First-principles data

clean (110) surface of tungsten, reaction [C7H17NO2Si]H* + Hf(NMe2)4 → [C7H17NO2Si]Hf(NMe2)3* + HNMe2 (Hf(NMe2)4 = tetrakis(dimethylamido)hafnium) at a full inhibitor layer of (3-aminopropyl)triethoxysilane (bound by APTES → SiC7H18NO2* + C2H5O*; 1.3 per nm²), surface cell area 1.48 nm², p = 10 Pa by transition-state theory on rev-vdW-DF2//r2SCAN+rVV10 (remark: not checked against measurements; its electronic state is in doubt; the reference layer relaxed to a lower form; with estimated vibrations) -> log₁₀ of the net reaction rate per surface site (s⁻¹) at 150 °C, side reactions ignored -8.6, log₁₀ of the net reaction rate per surface site (s⁻¹) at 250 °C, side reactions ignored -8.3, log₁₀ of the net reaction rate per surface site (s⁻¹) at 350 °C, side reactions ignored -8.0
clean (0001) surface of ruthenium, tricarbonyl(trimethylenemethane)ruthenium adsorbed on a full inhibitor layer of acetone (bound by acetone → C3H5O* + ½ H2; 4.4 per nm²), supercell area of 1.57 nm² by optB88-vdW//r2SCAN+rVV10 (remark: not checked against measurements; it binds more strongly between the inhibitors) -> adsorption energy of the intact molecule, negative when bound -0.85 eV
bare Ru(0001) as against amorphous Al2O3 with 7.2 × 10¹⁴ OH/cm², initial uptake of bis(2,4-dimethylpentadienyl)ruthenium with no inhibitor, precursor gas at 10 Pa by transition-state theory on rev-vdW-DF2//r2SCAN+rVV10 (no better than guessing on published processes) (remark: this method missed its lab check on sticking probabilities; first steps on ideal surfaces, not a film's selectivity; one patch of a glass that a learned potential made; the slab has a lower form; this approach missed its lab check on selectivity; uptake on Al2O3 may be too low; uptake on Ru(0001) may be too high) -> log10 of the ratio of the uptake rate on Ru(0001) to that on Al2O3 at 150 °C 10.2, log10 of the ratio of the uptake rate on Ru(0001) to that on Al2O3 at 250 °C 9.4, log10 of the ratio of the uptake rate on Ru(0001) to that on Al2O3 at 350 °C 8.8
rutile SnO2(110), hydroxylated (terminal OH: 4.7 nm⁻², bridging OH: 4.7 nm⁻²), reaction O-H* + MoF6 → O-MoF5* + HF, supercell area of 1.29 nm² by rev-vdW-DF2//r2SCAN+rVV10 (remark: r2SCAN+rVV10 missed its lab check on barriers; a lower path may exist; a proton moves first, over the path's highest saddle; other bonds change too; sensitive to the slab's thickness) -> transition-state energy (relative to the separated reactants, after a proton's move) -0.61 eV
amorphous SiO2 with 4.1×10¹⁴ OH/cm², HfCl4 adsorbed on a full inhibitor layer of phenylphosphonic acid (bound by PhPO3H2 + OH* → PC6H6O3* + H2O; 3.4 per nm²), less one molecule per cell,, supercell area of 1.45 nm² by transition-state theory on ωB97M-V//r2SCAN+rVV10 (remark: not checked against measurements; one patch of a glass that a learned potential made; the slab has a lower form; with estimated vibrations) -> activation energy for molecular desorption from the Arrhenius equation at 250 °C 2.01 eV, log10 of the rate constant for non-dissociative desorption in s⁻¹ at 150 °C -5.9, log10 of the rate constant for non-dissociative desorption in s⁻¹ at 250 °C -1.3, log10 of the rate constant for non-dissociative desorption in s⁻¹ at 350 °C 1.8
H-covered Si0.5Ge0.5(100)-(2×1) in which both atoms of every dimer carry one H each, reaction Ge-H* + MoF6 → Ge-MoF5* + HF, supercell area of 1.22 nm² by r2SCAN+rVV10 (remark: this method missed its lab check on barriers; a higher saddle may lie on the way; one random arrangement of the alloy; the path was followed in a higher electronic state) -> apparent activation energy relative to the separated reactants 0.83 eV
hydroxylated monoclinic ZrO2(-111), with 4.5 bridging OH per nm², reaction Zr(NMe2)4 → Zr(NMe2)3* + NMe2* (Zr(NMe2)4 = tetrakis(dimethylamido)zirconium) at a full inhibitor layer of aniline (bound by aniline + OH* → C6H6N* + H2O; 2.3 per nm²), less one molecule per cell,, 1.33 nm² cell by rev-vdW-DF2//r2SCAN+rVV10 (remark: not checked against measurements; other bonds change too) -> E(adsorbed products) − E(separated reactants) -2.17 eV
bare Co(0001), reaction Co(CO)3(NO) → Co(CO)3* + NO*, 0.84 nm² cell, gas at 10 Pa by transition-state theory on rev-vdW-DF2//r2SCAN+rVV10 (remark: this method missed its lab check on sticking probabilities; with estimated vibrations) -> log10 of the rate constant from the adsorbed state in s⁻¹ at 250 °C 9.4
clean (110) surface of molybdenum, reaction MoCl5 → MoCl4* + Cl* at a full inhibitor layer of octylphosphonic acid (bound by OctPO3H2 → PC8H18O3* + ½ H2; 5.9 per nm²), supercell area of 1.54 nm² by rev-vdW-DF2//r2SCAN+rVV10 (remark: not checked against measurements; from a constrained structure, not a true saddle) -> apparent activation energy relative to the separated reactants 7.36 eV
native oxide of Co metal (wurtzite CoO(0001) model, 5.7 bridging OH groups per nm²), inhibitor layer of ethanol (bound by EtOH + OH* → C2H5O* + H2O), supercell area of 1.40 nm² by r2SCAN+rVV10 (remark: this method missed its lab check on layers' densities and losses) -> saturated surface coverage, with filling stopped when sites run out or the energy gain per further molecule is more than 0.9 eV below that of the first 5.7 molecules per nm²
β-Si3N4(0001) with 6.0 Si-H and 6.0 NH per nm², tricarbonyl(2,3-dimethylbutadiene)ruthenium adsorbed, 1.50 nm² cell by transition-state theory on optB88-vdW//r2SCAN+rVV10 (remark: not checked against measurements) -> log10 of the rate constant for non-dissociative desorption in s⁻¹ at 150 °C 10.3, log10 of the rate constant for non-dissociative desorption in s⁻¹ at 250 °C 11.8, log10 of the rate constant for non-dissociative desorption in s⁻¹ at 350 °C 12.8
Si(100)-(2×1), with one H on each dimer atom, reaction Si-H* + MoO2Cl2 → Si-Cl* + MoHO2Cl, 1.18 nm² cell, gas at 10 Pa by transition-state theory on HSE06-D3(BJ)//r2SCAN+rVV10 (remark: r2SCAN+rVV10 missed its lab check on sticking probabilities; a lower, reacted state exists) -> log₁₀ of the net reaction rate per surface site (s⁻¹) at 150 °C, side reactions ignored -4.9, log₁₀ of the net reaction rate per surface site (s⁻¹) at 250 °C, side reactions ignored -4.0, log₁₀ of the net reaction rate per surface site (s⁻¹) at 350 °C, side reactions ignored -3.5, log₁₀ of the net reaction rate per surface site (s⁻¹) at 450 °C, side reactions ignored -3.0
bare Ir(111), reaction MoCl5 → MoCl4* + Cl* at a full inhibitor layer of (dimethylamino)trimethylsilane (bound by SiMe3(NMe2) → SiC5H14N* + ½ H2; 1.9 per nm²), less one molecule per cell,, 1.59 nm² cell by r2SCAN+rVV10 (remark: not checked against measurements) -> apparent activation energy relative to the separated reactants -4.14 eV, surface reaction barrier starting from the adsorbed state 0.22 eV, ΔETS, inhibited minus uninhibited surface, each at its best site -0.13 eV, E(adsorbed products) − E(separated reactants) -4.53 eV
bare (100) face of TiN, reaction [C7H8N]* + MoO2Cl2 → Cl* + [C7H8N]MoO2Cl at a full inhibitor layer of p-toluidine (bound by toluidine → C7H8N* + ½ H2; 5.6 per nm²), less one molecule per cell,, supercell area of 1.78 nm² by rev-vdW-DF2//r2SCAN+rVV10 (remark: not checked against measurements; from a constrained structure, not a true saddle; the top may be a constrained point on the way into the layer) -> apparent activation energy relative to the separated reactants 1.52 eV
amorphous HfO2 with 6.7×10¹⁴ OH/cm², reaction [C4H9S]* + Y(MeCp)3 → MeCp* + [C4H9S]Y(MeCp)2 (Y(MeCp)3 = tris(methylcyclopentadienyl)yttrium) at a full inhibitor layer of butanethiol (bound by BuSH + OH* → C4H9S* + H2O; 3.3 per nm²), supercell area of 1.19 nm² by HSE06-D3(BJ)//r2SCAN+rVV10 (remark: not checked against measurements; in the adsorbed product the ligand only bridges to the surface; one patch of a glass that a learned potential made) -> E(adsorbed products) − E(separated reactants) -0.32 eV
GaN(0001), with OH on three in four of the top Ga atoms and H2O on the rest, reaction O-H* + RuO4 → O-RuO3(OH)*, 1.05 nm² cell by rev-vdW-DF2//r2SCAN+rVV10 (remark: not checked against measurements; other bonds change too; the polar slab has an unscreened field; the slab has a lower form) -> annealed-surface reaction energy, separated reactants to adsorbed products 0.44 eV